Computed values

Ba3ZnNb2O9 in P-3m1, #164
functional: r2SCAN
O 2p electron count per atom (filled states): 5.1
occupied O 2p band centre relative to the VBM: -1.85 eV

YCu4P3 in P4/mmm, #123
functional: r2SCAN
Y 4d electron count per atom (filled states): 2.3
occupied Y 4d band center relative to the Fermi level: -4.11 eV
Cu 3d electron count per atom (filled states): 9.7
occupied Cu 3d band center relative to the Fermi level: -3.91 eV
P 3p electron count per atom (filled states): 4.1
occupied P 3p band center relative to the Fermi level: -5.15 eV

Zr3Pt in Pm-3n, #223
functional: r2SCAN
Zr 4d electron count per atom (filled states): 3.1
occupied Zr 4d band center relative to the Fermi level: -1.51 eV
Pt 5d electron count per atom (filled states): 8.8
occupied Pt 5d band center relative to the Fermi level: -3.65 eV

orpiment (As2S3) in P21/c
functional: r2SCAN+rVV10
As 4s electron count per atom (filled states): 1.8
occupied As 4s band centre relative to the VBM: -10.06 eV
As 4p electron count per atom (filled states): 2.7
S 3p electron count per atom (filled states): 4.4
occupied S 3p band centre relative to the VBM: -2.54 eV

Li3CrH6 in R-3c, #167
functional: r2SCAN
Cr 3d electron count per atom (filled states): 4.9
occupied Cr 3d band centre relative to the VBM: -0.85 eV
H 1s electron count per atom (filled states): 1.4
occupied H 1s band centre relative to the VBM: -2.21 eV

RbNpS3 in Pm-3m, #221
functional: r2SCAN+rVV10
Rb 4p electron count per atom (filled states): 6.0
occupied Rb 4p band center relative to the Fermi level: -10.33 eV
Np 6d electron count per atom (filled states): 2.6
Np 5f electron count per atom (filled states): 3.9
occupied Np 5f band center relative to the Fermi level: -1.50 eV
S 3p electron count per atom (filled states): 4.4

Sc5RuAu4 in P4/mmm
functional: r2SCAN
Sc 3d electron count per atom (filled states): 1.9
occupied Sc 3d band center relative to the Fermi level: -2.36 eV
Ru 4d electron count per atom (filled states): 7.5
occupied Ru 4d band center relative to the Fermi level: -2.06 eV
Au 5d electron count per atom (filled states): 9.6
occupied Au 5d band center relative to the Fermi level: -5.25 eV

Ti2Nb4In3C3 in C2/c, #15
functional: r2SCAN
In 5p electron count per atom (filled states): 2.2
occupied In 5p band center relative to the Fermi level: -3.24 eV
C 2p electron count per atom (filled states): 3.2
occupied C 2p band center relative to the Fermi level: -4.43 eV